Computed values

gaseous IrCp(CO)(NCMe), name: (acetonitrile)(carbonyl)(cyclopentadienyl)iridium; ωB97X-D3(BJ); Ir Hirshfeld charge: 0.01 e; net Hirshfeld charge on the C₅H₅ ligand: -0.05 e; Hirshfeld (stockholder) charge of bound CO: -0.13 e; Hirshfeld charge on the acetonitrile ligand: 0.17 e
gaseous IrCl2(NH2)⁺, doublet, cation of: amidodichloroiridium; ωB97X-D3(BJ); Ir Hirshfeld charge: 0.48 e; Hirshfeld charge per Cl atom: 0.11 e; net charge on the amido ligand from Hirshfeld population analysis: 0.30 e; spin population (Hirshfeld) of the iridium atom: 0.69; Hirshfeld spin population on each Cl atom: 0.18; sum of Hirshfeld atomic spin populations over the amido ligand: -0.04
gaseous Ir(C2H4)⁻, singlet, anion of: (ethylene)iridium; ωB97X-D3(BJ) (remark: a ground state's spin is unsure); Ir Hirshfeld charge: -0.55 e; Hirshfeld charge on the C2H4 ligand: -0.45 e
gaseous Ir(PF3)3, name: tris(trifluorophosphine)iridium; ωB97X-D3(BJ); Ir Hirshfeld charge: -0.19 e; least positive Hirshfeld charge on one trifluorophosphine ligand: 0.06 e; most positive Hirshfeld charge on one trifluorophosphine ligand: 0.07 e; spin population (Hirshfeld) of the iridium atom: 0.62; lowest Hirshfeld spin population on one trifluorophosphine ligand: 0.12; highest Hirshfeld spin population on one trifluorophosphine ligand: 0.13
gaseous IrCp(C2Me2)(CO), name: (2-butyne)(carbonyl)(cyclopentadienyl)iridium; ωB97X-D3(BJ); Ir Hirshfeld charge: 0.12 e; net Hirshfeld charge on the C₅H₅ ligand: 0.01 e; Hirshfeld charge on the 2-butyne ligand: -0.05 e; Hirshfeld (stockholder) charge of bound CO: -0.08 e
gaseous IrCp(CO)(PF3)⁺, doublet, cation of: carbonyl(cyclopentadienyl)(trifluorophosphine)iridium; ωB97X-D3(BJ); Ir Hirshfeld charge: 0.15 e; net Hirshfeld charge on the C₅H₅ ligand: 0.45 e; Hirshfeld (stockholder) charge of bound CO: 0.14 e; Hirshfeld charge on the PF3 ligand: 0.26 e; spin population (Hirshfeld) of the iridium atom: 0.57; Hirshfeld spin population ρ_s(Cp): 0.27
gaseous Ir(NMe2)3⁻, doublet, anion of: tris(dimethylamido)iridium; ωB97X-D3(BJ); Ir Hirshfeld charge: 0.07 e; Hirshfeld charge per dimethylamido ligand: -0.36 e; spin population (Hirshfeld) of the iridium atom: 0.68; lowest Hirshfeld spin population (N_α − N_β) of one dimethylamido ligand: 0.04; max Hirshfeld ρ_spin (one NMe2 ligand): 0.14
gaseous IrBr, name: iridium monobromide; ωB97X-D3(BJ); Ir Hirshfeld charge: 0.15 e; Br Hirshfeld charge: -0.15 e; spin population (Hirshfeld) of the iridium atom: 1.89; spin population (Hirshfeld) of the bromine atom: 0.12
gaseous Ir(OAc)3, name: tris(acetato)iridium; ωB97X-D3(BJ); Ir Hirshfeld charge: 0.36 e; Hirshfeld charge on each acetato ligand: -0.12 e
gaseous Ir(CO)3⁻, singlet, anion of: tricarbonyliridium; ωB97X-D3(BJ); Ir Hirshfeld charge: -0.25 e; Hirshfeld charge on each CO ligand: -0.25 e
gaseous Ir(NMe2)⁻, doublet, anion of: (dimethylamido)iridium; ωB97X-D3(BJ); Ir Hirshfeld charge: -0.57 e; net Hirshfeld charge on the dimethylamide ligand: -0.43 e; spin population (Hirshfeld) of the iridium atom: 0.96; dimethylamido ligand spin population from Hirshfeld analysis: 0.03
gaseous Ir(EtCp)(CO)⁻, doublet, anion of: carbonyl(ethylcyclopentadienyl)iridium; ωB97X-D3(BJ); Ir Hirshfeld charge: -0.14 e; Hirshfeld partial charge on the C5H4Et ligand: -0.48 e; Hirshfeld (stockholder) charge of bound CO: -0.39 e; spin population (Hirshfeld) of the iridium atom: 0.69; Hirshfeld spin population on the ethylcyclopentadienyl ligand: 0.15; spin population (Hirshfeld) of coordinated CO: 0.15